{"formula": "La6Pt4Sn", "sg": "Cmcm, #63", "xc": "r²SCAN", "mean Bader charge (La) [e]": 1.44, "mean Bader charge (Pt) [e]": -1.70, "mean Bader charge (Sn) [e]": -1.82}
{"formula": "AgFO2", "sg": "C2221, #20", "xc": "r²SCAN", "mean Bader charge (Ag) [e]": 0.96, "mean Bader charge (O) [e]": -0.11, "mean Bader charge (F) [e]": -0.74}
{"formula": "Pt2Sr3Zn3", "sg": "Cmcm, #63", "xc": "r²SCAN", "mean Bader charge (Sr) [e]": 1.32, "mean Bader charge (Pt) [e]": -1.58, "mean Bader charge (Zn) [e]": -0.27}
{"formula": "Sc2Mg2CuAgAu2", "sg": "P-4m2", "xc": "r²SCAN", "mean Bader charge (Sc) [e]": 1.60, "mean Bader charge (Mg) [e]": 1.57, "mean Bader charge (Cu) [e]": -1.09, "mean Bader charge (Ag) [e]": -1.12, "mean Bader charge (Au) [e]": -2.07}
{"formula": "C14H8F12FeP2", "sg": "C2/c", "xc": "r²SCAN+rVV10", "mean Bader charge (Fe) [e]": 0.84, "mean Bader charge (C) [e]": 0.22, "mean Bader charge (P) [e]": 1.67, "mean Bader charge (H) [e]": 0.11, "mean Bader charge (F) [e]": -0.67}
{"formula": "CeK2Se4Y", "sg": "P2/m, #10", "xc": "r²SCAN+rVV10", "mean Bader charge (K) [e]": 0.80, "mean Bader charge (Ce) [e]": 1.81, "mean Bader charge (Y) [e]": 1.98, "mean Bader charge (Se) [e]": -1.35}
{"formula": "PtZn5", "sg": "P-62m, #189", "xc": "r²SCAN", "mean Bader charge (Pt) [e]": -1.13, "mean Bader charge (Zn) [e]": 0.23}
{"formula": "Ba3Pd4Zn7", "sg": "C2/m, #12", "xc": "r²SCAN", "mean Bader charge (Ba) [e]": 1.21, "mean Bader charge (Pd) [e]": -0.89, "mean Bader charge (Zn) [e]": -0.01}
{"formula": "Bi4S7Sn", "sg": "Cm, #8", "xc": "r²SCAN+rVV10", "mean Bader charge (Bi) [e]": 1.36, "mean Bader charge (Sn) [e]": 1.15, "mean Bader charge (S) [e]": -0.94}
{"formula": "AsBaSr2", "sg": "R3m, #160", "xc": "r²SCAN+rVV10", "mean Bader charge (Sr) [e]": 1.30, "mean Bader charge (As) [e]": -2.12}
{"formula": "BiPd8Te2", "sg": "C2/m, #12", "xc": "r²SCAN", "mean Bader charge (Pd) [e]": -0.15, "mean Bader charge (Bi) [e]": 0.66, "mean Bader charge (Te) [e]": 0.28}
{"formula": "CaAuAl", "sg": "P21/m", "xc": "r²SCAN", "mean Bader charge (Ca) [e]": 1.38, "mean Bader charge (Au) [e]": -2.49, "mean Bader charge (Al) [e]": 1.11}
{"formula": "CaLu2O4", "sg": "Fd-3m, #227", "xc": "r²SCAN", "mean Bader charge (Ca) [e]": 1.59, "mean Bader charge (Lu) [e]": 2.16, "mean Bader charge (O) [e]": -1.48}
{"formula": "NbSn2", "sg": "Fddd, #70", "xc": "r²SCAN", "mean Bader charge (Nb) [e]": 0.60, "mean Bader charge (Sn) [e]": -0.30}
{"formula": "H4Mg3O5", "sg": "P-3m1, #164", "xc": "r²SCAN+rVV10", "mean Bader charge (Mg) [e]": 1.76, "mean Bader charge (O) [e]": -1.50, "mean Bader charge (H) [e]": 0.56}
{"formula": "Ba2InPrSe5", "sg": "Cmc21, #36", "xc": "r²SCAN+rVV10", "mean Bader charge (Ba) [e]": 1.46, "mean Bader charge (Pr) [e]": 1.86, "mean Bader charge (In) [e]": 1.09, "mean Bader charge (Se) [e]": -1.18}